Computed values

PET-OMAD-S+D3(BJ) (machine-learned potential) gives Mg4I3Br5 in Cm a Voigt–Reuss–Hill shear modulus of 13.84 GPa, a Young's modulus (Voigt–Reuss–Hill average) of 34.60 GPa, a frequency of the highest optical mode at Γ in the computed cell of 293.1 cm-1, a mixing energy relative to MgBr2 and MgI2 in the P-3m1 structure of 11.35 meV/atom and a Poisson's ratio (Voigt–Reuss–Hill average) of 0.250.